Calculated properties

Within r²SCAN, Ir2CdAl (P4/mmm) (on the lattice of Ir2ZnAl) is found to have a density of states N(E) averaged over approximately EF ± 0.2 eV of 0.248 states/eV per atom.

Within r²SCAN, rhombohedral Cu3Ca2Sb (R-3m, no. 166) is found to have a density of states N(E) averaged over approximately EF ± 0.2 eV of 0.456 states/eV per atom, an intraband plasma frequency ωp (isotropic average) of 4.156 eV, an intraband plasma energy for polarisation parallel to the basal plane of 3.227 eV, a c-axis unscreened plasma energy of 5.567 eV, a ρ × λ (directional average) of 17.39 10⁻¹⁶ Ω m² and a ρλ perpendicular to the c-axis of 25.05 10⁻¹⁶ Ω m².

cubic NiCuScY (F-43m, no. 216) was studied in r²SCAN, where its density of states N(E) averaged over approximately EF ± 0.2 eV equals 0.701 states/eV per atom, its Fermi velocity averaged over the Fermi surface equals 4.921 10⁵ m/s, its intraband plasma frequency ωp (isotropic average) equals 5.357 eV and its ρ × λ (directional average) equals 9.235 10⁻¹⁶ Ω m².

V2ZnN (R-3m) (on the lattice of Ti2ZnN) was studied in vdW-DF-C09, where its density of states N(E) averaged over approximately EF ± 0.2 eV equals 0.657 states/eV per atom and its Fermi velocity averaged over the Fermi surface equals 2.904 10⁵ m/s.